Q: What does HSE06 on r2SCAN geometries give for an O atom (neighbours Zn at 1.97 Å (which has 4 O), In at 2.15 Å (5 O), In at 2.18 Å (3 O), Zn at 2.27 Å (5 O); 3.51 Å from the defect) at an O vacancy holding one H (charge -1; as H on metal; the missing O was bonded to 1 In, 1 Ga and 1 Zn; nearest metals Ga at 1.6 Å, In at 1.9 Å, Zn at 1.9 Å, Ga at 3.2 Å and In at 3.5 Å) in a-InGaZnO4 cooled at a rate of 3 × 10¹² K/s (remark: such values missed their lab check; a learned potential made the glass; metals trap two of the electrons, and in HSE06 such forms are almost never as stable as charge +1; includes a lasting rearrangement of the glass)?
A: The quadrupole coupling C_Q of ¹⁷O is 3.70 MHz and the field-gradient asymmetry η is 0.31.

Task: estimate the HSE06 on r2SCAN geometries result for an O atom (bonded to 3 Ga; 2.58 Å from the defect) at interstitial H (charge -1; as H on metal; nearest metals Ga at 1.5 Å, Ga at 2.5 Å, Ga at 3.0 Å, Ga at 3.1 Å and Ga at 3.3 Å) in amorphous In-Ga-O with In:Ga = 1:2 (remark: such values missed their lab check; a learned potential made the glass; usually not the lowest form at this charge).
Answer: quadrupole coupling C_Q of ¹⁷O 5.86 MHz

Task: estimate the r2SCAN meta-GGA result for an O atom (bonded to 3 In and 1 Ga; 3.65 Å from the defect) at an O vacancy (charge +2; the missing O was bonded to 4 In; nearest metals In at 2.3 Å, In at 2.4 Å, In at 2.6 Å, In at 2.7 Å and Ga at 3.3 Å) in a-In–Ga–Zn–O with cation ratio In:Ga:Zn = 3:2:1 (remark: such values missed their lab check; a learned potential made the glass; the structure isn't a minimum in HSE06).
Answer: quadrupole coupling C_Q of ¹⁷O -2.80 MHz and field-gradient asymmetry η 0.83

Task: estimate the r2SCAN with semicore states result for an O atom (bonded to 1 In, 1 Ga and 2 Zn at 1.87 to 2.30 Å) in a-In–Ga–Zn–O with cation ratio In:Ga:Zn = 3:1:1 (non-defective cell, melt-quench realization 8) (remark: such values missed their lab check; a learned potential made the glass; the sign means little, as η is near 1).
Answer: quadrupole coupling C_Q of ¹⁷O -1.91 MHz

Q: What does HSE06 on r2SCAN geometries give for an O atom (bonded to 3 Ga; 2.47 Å from the defect) at interstitial H (charge -1; as H on metal; nearest metals Ga at 1.5 Å, Ga at 2.3 Å, Ga at 2.9 Å, Ga at 3.3 Å and In at 3.4 Å) in amorphous In-Ga oxide (In:Ga = 1:5) (remark: such values missed their lab check; a learned potential made the glass; usually not the lowest form at this charge)?
A: The quadrupole coupling C_Q of ¹⁷O is 5.68 MHz.

Q: What does r2SCAN meta-GGA give for an O atom (bonded to 1 Ga and 2 Zn; 2.85 Å from the defect) at interstitial H (charge -1; as H on metal; nearest metals Zn at 1.6 Å, Zn at 1.7 Å, Zn at 2.8 Å, Zn at 3.1 Å and Zn at 3.2 Å) in amorphous Ga-Zn-O with Ga:Zn = 1:5 (remark: such values missed their lab check; a learned potential made the glass; usually not the lowest form at this charge; includes a lasting rearrangement of the glass)?
A: The quadrupole coupling C_Q of ¹⁷O is 3.52 MHz and the field-gradient asymmetry η is 0.84.

Q: What does LAK on r2SCAN geometries give for an O atom (neighbours Ga at 1.91 Å (which has 4 O), Ga at 1.93 Å (5 O), Ga at 2.24 Å (5 O), Ga at 2.27 Å (5 O); 1.55 Å from the defect) at an O vacancy (charge +2; the missing O was bonded to 3 Ga; nearest metals Ga at 1.7 Å, Ga at 2.0 Å, Ga at 2.8 Å, Ga at 3.3 Å and Ga at 3.3 Å) in amorphous form of Ga2O3 (remark: such values missed their lab check; a learned potential made the glass; includes a lasting rearrangement of the glass)?
A: The quadrupole coupling C_Q of ¹⁷O is 3.55 MHz and the field-gradient asymmetry η is 0.46.

Q: What does r2SCAN with semicore states give for an O atom (bonded to 1 In and 3 Zn at 1.90 to 2.15 Å) in amorphous In-Zn-O with In:Zn = 1:2 (non-defective cell, melt-quench realization 7) (remark: such values missed their lab check; a learned potential made the glass)?
A: The quadrupole coupling C_Q of ¹⁷O is -1.66 MHz.

Q: What does LAK on r2SCAN geometries give for an O atom (bonded to 4 Zn; 3.44 Å from the defect) at an O vacancy holding one H (charge +1; as H on metal; the missing O was bonded to 4 Zn; nearest metals Zn at 1.7 Å, Zn at 2.0 Å, Zn at 2.2 Å, Zn at 2.7 Å and Zn at 3.2 Å) in amorphous Ga-Zn-O with Ga:Zn = 1:2 (remark: such values missed their lab check; a learned potential made the glass)?
A: The quadrupole coupling C_Q of ¹⁷O is 1.69 MHz.

Q: What does r2SCAN meta-GGA give for an O atom (bonded to 2 Ga and 1 Zn; 2.62 Å from the defect) at an O vacancy holding one H (charge -1; as H on metal; the missing O was bonded to 3 Ga; nearest metals Ga at 1.2 Å, Ga at 1.8 Å, Ga at 2.8 Å, Ga at 2.9 Å and Zn at 3.5 Å) in amorphous Ga-Zn oxide (Ga:Zn = 2:1) (remark: such values missed their lab check; a learned potential made the glass; metals trap two of the electrons)?
A: The quadrupole coupling C_Q of ¹⁷O is 5.36 MHz and the field-gradient asymmetry η is 0.84.

Q: What does LAK on r2SCAN geometries give for an O atom (of a hydroxyl; neighbours Ga at 1.87 Å (which has 4 O), In at 2.25 Å (6 O); H at 0.971 Å; 0.97 Å from the defect) at interstitial H (charge +1; as a hydroxyl; nearest metals Ga at 2.3 Å, In at 2.8 Å, Ga at 3.0 Å, Zn at 3.1 Å and Ga at 3.2 Å) in a-In–Ga–Zn–O with cation ratio In:Ga:Zn = 1:4:1 (remark: such values missed their lab check; a learned potential made the glass; includes a lasting rearrangement of the glass)?
A: The quadrupole coupling C_Q of ¹⁷O is 7.56 MHz and the field-gradient asymmetry η is 0.74.

Q: What does r2SCAN with semicore states give for an O atom (bonded to 1 In and 2 Zn at 1.94 to 2.08 Å) in amorphous In-Zn-O with In:Zn = 2:1 (non-defective cell, melt-quench realization 7) (remark: such values missed their lab check; a learned potential made the glass)?
A: The quadrupole coupling C_Q of ¹⁷O is 6.27 MHz.